Calculated properties

WNb3 (space group Pmma) by DFT-PBEsol -> ρ_calc 11.34 g/cm3, nearest-neighbor distance averaged over all atoms 2.776 Å, unit-cell edge length a 3.218 Å, lattice parameter b 4.585 Å, c-axis lattice parameter 9.184 Å, average Nb-site bond length (8 nearest neighbors) 2.810 Å
LuNiFeO4 (space group R3m), -2% biaxial strain in the (0001) plane by PET-OMat-S (machine-learned potential) -> ΔE vs. the undeformed cell 8.256 meV atom⁻¹, average of the two in-plane principal stresses (tension taken as positive) -5.562 GPa